Computed values

With DFT-r2SCAN, we obtain for copper gallium aluminum sulfide (Cu$_{2}$GaAlS$_{4}$) (space group P$\bar{4}$2c) a magnetic moment of 0.00 Bohr magnetons per atom.
Calculations on norsethite barium magnesium carbonate (space group R$\bar{3}$c) with r²SCAN+rVV10 yield a magnetic moment of 0.00 Bohr magnetons per atom.
Calculations on CoCu2Al2 (space group I4/mmm) with DFT-r2SCAN yield a magnetic moment of 0.00 Bohr magnetons per atom.
With HSEsol, we obtain for Rb2AgPtBr6 (space group I4/mmm) a magnetic moment of 0.06 Bohr magnetons per atom.
With DFT-r2SCAN, we obtain for Li2BaPbF6 (space group Fm-3m) a magnetic moment of 0.00 Bohr magnetons per atom.
With DFT-r2SCAN, we obtain for zirconium lead boride (Zr$_{2}$PbB$_{2}$) (space group P$\bar{6}$m2) a magnetic moment of 0.00 Bohr magnetons per atom.
With r²SCAN+U, we obtain for cesium molybdenum chloride (CsMoCl$_{3}$) (space group C2/c) a magnetic moment of 0.00 Bohr magnetons per atom.
With DFT-PBE, we obtain for sodium thallium tantalum sulfide (NaTl$_{2}$TaS$_{4}$) (space group Ama2) a magnetic moment of 0.00 Bohr magnetons per atom.